{"compound": "Cd2SSe", "space_group": "P3m1", "method": "HSE06 hybrid DFT", "calculated minimum direct band gap [eV]": 1.670}
{"compound": "Ba2PbTiO6", "space_group": "Fm-3m", "method": "DFT (PBEsol)", "lowest optical phonon frequency at Γ (imaginary shown as negative) [1/cm]": 49.48, "relative permittivity εr (electronic contribution, averaged over directions)": 6.140, "isotropically averaged refractive index n(λ → ∞)": 2.478, "linear birefringence (e-ray index minus o-ray index)": 0.000}
{"compound": "W3TaSi8", "space_group": "P2/m", "method": "r2SCAN meta-GGA", "average volume per atom [Å^3/atom]": 13.7}
{"compound": "AlIn2GaAs4", "space_group": "P-42m, no. 111", "system": "+1.6% uniaxial strain along [001]", "method": "r2SCAN meta-GGA", "calculated energy band gap [eV]": 0.66}
{"compound": "Lu2GaInO6", "space_group": "P-6m2, no. 187", "method": "DFT (PBEsol)", "remark": "doubtful: it includes the strain energy of another functional's geometry", "formation energy [eV atom⁻¹]": -2.78}
{"compound": "WMoS4", "system": "nanosheet, +1% uniaxial strain in its plane, at right angles to a shortest lattice vector", "method": "DFT (PBEsol)", "VBM depth below vacuum [eV]": 5.86}
{"compound": "HgInGaTe4", "space_group": "Aem2, no. 39", "method": "WC", "calculated minimum direct band gap [eV]": 0.274}
{"compound": "TaCr5N6", "space_group": "P-6m2, no. 187", "method": "PET-OMat-S (machine-learned potential)", "remark": "without LO-TO splitting", "highest Γ-point phonon frequency [1/cm]": 655}